DFT results

Q: What does OFR2 give for BaScIn2O6 (space group R-3)?
A: The DOS within ~0.2 eV of E_F is 1.033 states/eV per atom.

Task: estimate the r2SCAN result for HfAl2CdO6 (space group P-6m2) (at the lattice parameters of CdGa2HfO6).
Answer: DOS within ~0.2 eV of E_F 0.093 states/eV per atom

Task: estimate the PBEsol result for Fe3Cu3Co2 (space group Pm).
Answer: DOS within ~0.2 eV of E_F 0.806 states/eV per atom, spin polarization near E_F -58.78 % and highest spin moment of any atom 2.558 μB

Task: estimate the TPSS result for SnIn4Ag3 (space group P4mm) (remark: doubtful).
Answer: DOS within ~0.2 eV of E_F 0.361 states/eV per atom

Q: What does HSE06 give for Fe3GeO4 (space group I-42m) (remark: not the ground state)?
A: The DOS within ~0.2 eV of E_F is 0.140 states/eV per atom, the spin polarization near E_F is -100 % and the highest spin moment of any atom is 3.764 μB.

Task: estimate the PBEsol result for Sc5Sb4Se (space group I4/m) (+1.5% strain along the [100] axis, no transverse cell relaxation).
Answer: DOS within ~0.2 eV of E_F 0.282 states/eV per atom, elastic strain energy 2.401 meV/atom and σ_uniaxial (tensile > 0) 2.204 GPa

Q: What does r2SCAN give for Sn4InNi2Au (space group P-3m1) (+1% (11-20) biaxial strain)?
A: The DOS within ~0.2 eV of E_F is 0.406 states/eV per atom, the elastic strain energy is 1.792 meV/atom and the average in-plane stress (tensile positive) is 1.381 GPa.

Q: What does PBEsol give for Pd2Pt6In (space group Imm2) (+2.25% biaxial strain in the (100) plane)?
A: The DOS within ~0.2 eV of E_F is 1.013 states/eV per atom, the elastic strain energy is 8.573 meV/atom and the average in-plane stress (tensile positive) is 3.726 GPa.

Q: What does r2SCAN+D3(BJ) give for TiTe3 (titanium tritelluride) (space group P2_1/m) (uniaxially strained by +1.5% along [100])?
A: The DOS within ~0.2 eV of E_F is 0.324 states/eV per atom, the elastic strain energy is 1.668 meV/atom and the σ_uniaxial (tensile > 0) is 1.238 GPa.

Task: estimate the PBEsol result for TaBa2O4 (space group I4/mmm) (+1.6% strain along the [001] axis, no transverse cell relaxation).
Answer: DOS within ~0.2 eV of E_F 0.317 states/eV per atom, elastic strain energy 2.577 meV/atom and σ_uniaxial (tensile > 0) 3.032 GPa

Q: What does SG4 give for PbPt5P (space group P4/mmm) (-2.4% (110) biaxial strain)?
A: The DOS within ~0.2 eV of E_F is 0.438 states/eV per atom, the elastic strain energy is 23.79 meV/atom and the average in-plane stress (tensile positive) is -9.467 GPa.

Task: estimate the PBEsol result for NiCu (space group Pmma).
Answer: DOS within ~0.2 eV of E_F 1.338 states/eV per atom, arithmetic mean of the Voigt and Reuss shear moduli 71.61 GPa, VRH-averaged elastic modulus E 191.8 GPa, ν (Hill average) 0.339, longitudinal acoustic velocity (polycrystalline average) 5.597 km/s and polycrystalline shear wave velocity 2.760 km/s
Experimentally, Cu0.5Ni0.5 (alloy, Fm-3m) has a Young's modulus of 200 GPa (film, homogeneous annealed foil, (111) texture, in-plane, microtensile test).

Q: What does AM05 give for CuAu2Co2Sb (space group P-6m2)?
A: The DOS within ~0.2 eV of E_F is 1.098 states/eV per atom, the spin polarization near E_F is -47.99 % and the highest spin moment of any atom is 1.377 μB.

Task: estimate the r2SCAN result for Al5Ti4Cu (space group P4/mmm) (+2.25% shear deformation between [001] and [110]).
Answer: DOS within ~0.2 eV of E_F 0.654 states/eV per atom, elastic strain energy 3.021 meV/atom and shear component of the stress tensor 2.787 GPa

Q: What does r2SCAN give for SrYGa8 (space group C2/m)?
A: The DOS within ~0.2 eV of E_F is 0.267 states/eV per atom.

Q: What does r2SCAN give for LaBiO2 (space group R-3m)?
A: The DOS within ~0.2 eV of E_F is 0.142 states/eV per atom.

Task: estimate the WC result for PtMgLiSb (space group F-43m).
Answer: DOS within ~0.2 eV of E_F 0.127 states/eV per atom

Task: estimate the r2SCAN result for Ti2Sb2TeSe (space group Imm2) (at 1 gigapascals).
Answer: DOS within ~0.2 eV of E_F 0.194 states/eV per atom

Task: estimate the LDA result for Mg3YTe4 (space group Cmmm) (+3% biaxial strain in the (001) plane).
Answer: DOS within ~0.2 eV of E_F 0.363 states/eV per atom, elastic strain energy 13.78 meV/atom and average in-plane stress (tensile positive) 2.740 GPa

Q: What does PBEsol give for AuCdSb (space group P6_3mc)?
A: The DOS within ~0.2 eV of E_F is 0.362 states/eV per atom.

Q: What does r2SCAN give for NiSc3 (space group Cmcm) (-3% (001) biaxial strain)?
A: The DOS within ~0.2 eV of E_F is 1.140 states/eV per atom, the elastic strain energy is 14.55 meV/atom and the average in-plane stress (tensile positive) is -3.742 GPa.

Task: estimate the PBEsol result for Zn6NAsBi2 (space group Fm-3m).
Answer: DOS within ~0.2 eV of E_F 0.449 states/eV per atom

Task: estimate the HSE06 result for ScNiO3 (space group R3c).
Answer: DOS within ~0.2 eV of E_F 0.098 states/eV per atom, spin polarization near E_F 100 % and highest spin moment of any atom 1.173 μB

Q: What does r2SCAN give for BiHfSc (space group P4/nmm)?
A: The DOS within ~0.2 eV of E_F is 0.783 states/eV per atom, the arithmetic mean of the Voigt and Reuss shear moduli is 33.21 GPa, the VRH-averaged elastic modulus E is 87.81 GPa, the elastic stiffness c11 is 107.8 GPa, the elastic stiffness c12 is 65.38 GPa and the elastic stiffness c13 is 60.42 GPa.